{"compound": "C6H14N2O10", "space_group": "P-1", "method": "PBEsol", "electron effective mass [electron masses]": 4.87}
{"compound": "Ba2PbTiO6", "space_group": "Fm-3m", "system": "+1% biaxial strain in the (001) plane", "method": "vdW-DF-C09", "remark": "doubtful", "electron effective mass [electron masses]": 0.35}
{"compound": "Rb3K2LiSb2", "space_group": "R-3m", "method": "TASK", "electron effective mass [electron masses]": 0.28}
{"compound": "CS2", "space_group": "Pbcn", "method": "rVV10", "remark": "doubtful", "electron effective mass [electron masses]": 1.24}
{"compound": "Be2Si2SbAs3", "space_group": "C2", "method": "r2SCAN", "remark": "doubtful", "electron effective mass [electron masses]": 0.30}
{"compound": "HfS2", "system": "two-dimensional crystal", "method": "r2SCAN", "electron effective mass [electron masses]": 0.45}
{"compound": "Ag2Al2S3Te", "space_group": "C2", "method": "PBEsol", "electron effective mass [electron masses]": 0.19}
{"compound": "Cs5AuO2S", "space_group": "P4/mmm", "method": "PBEsol", "electron effective mass [electron masses]": 0.95}
{"compound": "TeO2", "space_group": "C2/c", "method": "HSE06+D3", "electron effective mass [electron masses]": 0.49}
{"compound": "Ba4NiTaO8", "space_group": "Cmmm", "method": "r2SCAN", "electron effective mass [electron masses]": 1.03}
{"compound": "Al7GaP2As6", "space_group": "Pmm2", "method": "r2SCAN", "electron effective mass [electron masses]": 0.31}
{"compound": "CaSbAsO6", "space_group": "P-31m", "system": "on the lattice of SrSbAsO6", "method": "OFR2", "electron effective mass [electron masses]": 0.45}
{"compound": "InGa6P7", "space_group": "I-4m2", "system": "-1% biaxial strain in the (110) plane", "method": "r2SCAN", "electron effective mass [electron masses]": 0.32}
{"compound": "AlSiO3", "space_group": "P-31m", "method": "PBEsol", "electron effective mass [electron masses]": 1.06}
{"compound": "Sc2Hg3Sb4", "space_group": "P-43m", "system": "+3.6% uniaxial strain along [110], other dimensions held", "method": "vdW-DF2", "remark": "doubtful: the gap is so narrow that the bands may be inverted", "electron effective mass [electron masses]": 0.08}
{"compound": "Mg4SSe2Te", "space_group": "I-42m", "method": "r2SCAN", "electron effective mass [electron masses]": 0.24}
{"compound": "LiLa2AuO2S2", "space_group": "P-4m2", "method": "r2SCAN", "electron effective mass [electron masses]": 0.38}
{"compound": "Mg2CdHgTe4", "space_group": "I-4", "system": "-1.5% biaxial strain in the (001) plane", "method": "r2SCAN", "electron effective mass [electron masses]": 0.15}
{"compound": "Mg2GeS4", "space_group": "Fd-3m", "method": "HSEsol", "electron effective mass [electron masses]": 0.19}
{"compound": "C2H3InClN", "space_group": "P21/m", "system": "at 0.5 GPa", "method": "r2SCAN+D3(BJ)", "electron effective mass [electron masses]": 0.13}
{"compound": "Ga2Te5", "space_group": "I4/m", "method": "SCAN", "electron effective mass [electron masses]": 0.19}
{"compound": "Al2TeO6", "space_group": "P-31m", "system": "+1.5% biaxial strain in the (11-20) plane", "method": "PBEsol", "electron effective mass [electron masses]": 0.29}
{"compound": "rutile SnO2", "system": "+3% biaxial strain in the (100) plane", "experimental value": "unstrained SnO2 (P42/mnm): electron mass 0.3 m_e (density-of-states)", "method": "r2SCAN+rVV10", "electron effective mass [electron masses]": 0.19}
{"compound": "Sr3Bi2Se6", "space_group": "R-3m", "system": "+2.4% uniaxial strain along [1-100], other dimensions held", "method": "r2SCAN+D3(BJ)", "electron effective mass [electron masses]": 0.30}